According to r2SCAN on r2SCAN+rVV10 geometries, a surface Ir atom (bonded to 9 Ir, and to Al of the adsorbate; 1.3 Å below the adsorbate-free surface's top heavy atom) beside reacted AlMe2Cl (split into CH3AlCl (on Ir and O) and CH3 (on O)) on Ir(111), with a quarter layer of O in fcc hollows (2×2) (coverage 0.98 per nm²) (remark: other products may be lower) has a Bader charge on Ir in the ground state of -0.54 e and a Bader charge on core-ionised Ir, counting the hole's positive charge of -0.65 e.